First-principles data

Task: estimate the HSE06 + Boltzmann transport with a constant mean free path result for LaAg2In (space group Fm-3m) (r2SCAN structure) (remark: not checked against measurements; the lattice has imaginary phonons at 295 K in one or more functionals).
Answer: transverse orbital magnetoresistance Δρ/ρ (averaged over three axes, with field times mean free path at 100 T nm) 1.7 %, transverse orbital magnetoresistance Δρ/ρ (averaged over three axes, with field times mean free path at 1000 T nm) 67 %, longitudinal orbital magnetoresistance Δρ/ρ (averaged over three axes, with field times mean free path at 100 T nm) 0.52 % and longitudinal orbital magnetoresistance Δρ/ρ (averaged over three axes, with field times mean free path at 1000 T nm) 11 %

Q: What does LAK + Boltzmann transport with a constant mean free path give for hexagonal YPd$_2$Al (space group #194) (r2SCAN-relaxed structure) (remark: not checked against measurements)?
A: The transverse orbital magnetoresistance Δρ/ρ (averaged over three axes, with field times mean free path at 100 T nm) is 2.4 %, the transverse orbital magnetoresistance Δρ/ρ (averaged over three axes, with field times mean free path at 1000 T nm) is 45 %, the longitudinal orbital magnetoresistance Δρ/ρ (averaged over three axes, with field times mean free path at 100 T nm) is 1.2 % and the longitudinal orbital magnetoresistance Δρ/ρ (averaged over three axes, with field times mean free path at 1000 T nm) is 18 %.

Task: estimate the r2SCAN with spin–orbit coupling + Boltzmann transport with a constant mean free path result for rutile-type iridium oxide (r2SCAN-relaxed structure) (remark: not checked against measurements).
Answer: transverse orbital magnetoresistance Δρ/ρ (averaged over three axes, with field times mean free path at 100 T nm) 0.70 %, transverse orbital magnetoresistance Δρ/ρ (averaged over three axes, with field times mean free path at 1000 T nm) 25 %, longitudinal orbital magnetoresistance Δρ/ρ (averaged over three axes, with field times mean free path at 100 T nm) 0.15 % and longitudinal orbital magnetoresistance Δρ/ρ (averaged over three axes, with field times mean free path at 1000 T nm) 6.1 %

Task: estimate the HSE06 + Boltzmann transport with a constant mean free path result for inverse perovskite Ca3TlN (r2SCAN-relaxed structure) (remark: not checked against measurements).
Answer: transverse orbital magnetoresistance Δρ/ρ (averaged over three axes, with field times mean free path at 100 T nm) 1.3 %, transverse orbital magnetoresistance Δρ/ρ (averaged over three axes, with field times mean free path at 1000 T nm) 27 %, longitudinal orbital magnetoresistance Δρ/ρ (averaged over three axes, with field times mean free path at 100 T nm) 0.069 % and longitudinal orbital magnetoresistance Δρ/ρ (averaged over three axes, with field times mean free path at 1000 T nm) 1.3 %

Q: What does PBEsol + Boltzmann transport with a constant mean free path give for tetragonal SrNi$_4$Sn$_2$ (space group #140) (r2SCAN-relaxed structure) (remark: not checked against measurements)?
A: The transverse orbital magnetoresistance Δρ/ρ (averaged over three axes, with field times mean free path at 100 T nm) is 3.7 %, the transverse orbital magnetoresistance Δρ/ρ (averaged over three axes, with field times mean free path at 1000 T nm) is 59 %, the longitudinal orbital magnetoresistance Δρ/ρ (averaged over three axes, with field times mean free path at 100 T nm) is 1.8 % and the longitudinal orbital magnetoresistance Δρ/ρ (averaged over three axes, with field times mean free path at 1000 T nm) is 26 %.

Q: What does LAK + Boltzmann transport with a constant mean free path give for ScNi2Ga (space group Fm-3m) (r2SCAN structure) (remark: not checked against measurements)?
A: The transverse orbital magnetoresistance Δρ/ρ (averaged over three axes, with field times mean free path at 100 T nm) is 0.77 %, the transverse orbital magnetoresistance Δρ/ρ (averaged over three axes, with field times mean free path at 1000 T nm) is 23 %, the longitudinal orbital magnetoresistance Δρ/ρ (averaged over three axes, with field times mean free path at 100 T nm) is 0.24 % and the longitudinal orbital magnetoresistance Δρ/ρ (averaged over three axes, with field times mean free path at 1000 T nm) is 6.6 %.

Q: What does PBEsol + Boltzmann transport with a constant mean free path give for LuOsB2 (space group Pnma) (r2SCAN structure, axes b < a < c) (remark: not checked against measurements)?
A: The transverse orbital magnetoresistance Δρ/ρ (averaged over three axes, with field times mean free path at 100 T nm) is 2.0 %, the transverse orbital magnetoresistance Δρ/ρ (averaged over three axes, with field times mean free path at 1000 T nm) is 58 %, the longitudinal orbital magnetoresistance Δρ/ρ (averaged over three axes, with field times mean free path at 100 T nm) is 1.1 % and the longitudinal orbital magnetoresistance Δρ/ρ (averaged over three axes, with field times mean free path at 1000 T nm) is 19 %.

Q: What does r2SCAN + Boltzmann transport with a constant mean free path give for hexagonal CaNi$_2$Zn$_3$ (space group #191) (r2SCAN-relaxed structure) (remark: not checked against measurements)?
A: The transverse orbital magnetoresistance Δρ/ρ (averaged over three axes, with field times mean free path at 100 T nm) is 7.2 %, the transverse orbital magnetoresistance Δρ/ρ (averaged over three axes, with field times mean free path at 1000 T nm) is 100 %, the longitudinal orbital magnetoresistance Δρ/ρ (averaged over three axes, with field times mean free path at 100 T nm) is 3.4 % and the longitudinal orbital magnetoresistance Δρ/ρ (averaged over three axes, with field times mean free path at 1000 T nm) is 38 %.

Task: estimate the HSE06 + Boltzmann transport with a constant mean free path result for tetragonal LuNi$_4$P$_2$ (space group #136) (r2SCAN-relaxed structure) (remark: not checked against measurements).
Answer: transverse orbital magnetoresistance Δρ/ρ (averaged over three axes, with field times mean free path at 100 T nm) 2.7 %, transverse orbital magnetoresistance Δρ/ρ (averaged over three axes, with field times mean free path at 1000 T nm) 53 %, longitudinal orbital magnetoresistance Δρ/ρ (averaged over three axes, with field times mean free path at 100 T nm) 1.2 % and longitudinal orbital magnetoresistance Δρ/ρ (averaged over three axes, with field times mean free path at 1000 T nm) 18 %

Q: What does r2SCAN + Boltzmann transport with a constant mean free path give for ZrRhSn (space group P-62m) (r2SCAN structure) (remark: not checked against measurements)?
A: The transverse orbital magnetoresistance Δρ/ρ (averaged over three axes, with field times mean free path at 100 T nm) is 0.73 %, the transverse orbital magnetoresistance Δρ/ρ (averaged over three axes, with field times mean free path at 1000 T nm) is 31 %, the longitudinal orbital magnetoresistance Δρ/ρ (averaged over three axes, with field times mean free path at 100 T nm) is 0.39 % and the longitudinal orbital magnetoresistance Δρ/ρ (averaged over three axes, with field times mean free path at 1000 T nm) is 11 %.

Task: estimate the r2SCAN + Boltzmann transport with a constant mean free path result for NiAs-type scandium monotelluride (space group #194) (r2SCAN-relaxed structure) (remark: not checked against measurements; without dispersion, so weakly bound layers or chains may lie too far apart).
Answer: transverse orbital magnetoresistance Δρ/ρ (averaged over three axes, with field times mean free path at 100 T nm) 0.69 %, transverse orbital magnetoresistance Δρ/ρ (averaged over three axes, with field times mean free path at 1000 T nm) 23 %, longitudinal orbital magnetoresistance Δρ/ρ (averaged over three axes, with field times mean free path at 100 T nm) 0.30 % and longitudinal orbital magnetoresistance Δρ/ρ (averaged over three axes, with field times mean free path at 1000 T nm) 11 %

Q: What does r2SCAN + Boltzmann transport with a constant mean free path give for hexagonal ZrReSi (space group #189) (r2SCAN-relaxed structure) (remark: not checked against measurements)?
A: The transverse orbital magnetoresistance Δρ/ρ (averaged over three axes, with field times mean free path at 100 T nm) is 1.3 %, the transverse orbital magnetoresistance Δρ/ρ (averaged over three axes, with field times mean free path at 1000 T nm) is 31 %, the longitudinal orbital magnetoresistance Δρ/ρ (averaged over three axes, with field times mean free path at 100 T nm) is 0.62 % and the longitudinal orbital magnetoresistance Δρ/ρ (averaged over three axes, with field times mean free path at 1000 T nm) is 8.3 %.